First-principles data

- MgS (#160): DFT (r2SCAN) energy per atom referenced to the P42/mnm structure -26.21 meV per atom